crystal  space group  system  method  result
palmierite-type Ba3V2O8  -  -  HSE  strong-absorption onset (α = 10 μm⁻¹) 5.521 eV; R at 589 nm 10.98 %; n at 589 nm 1.991; optical constant k at λ = 589 nm 0.000; n at 193 nm 2.102; optical constant k at λ = 193 nm 0.502
MgZn4S3Se2  I-4m2  -  GGA-PBEsol  average electron effective mass 0.15 m0
Sc2C3N6  R-3c  at 5 GPa  r²SCAN  cell volume per atom 12.6 Å³/atom
Cu3 Pt1 Ti4  Pmm2, No. 25  -  PET-OMat-S (machine-learned potential)  formation energy -0.33 eV atom⁻¹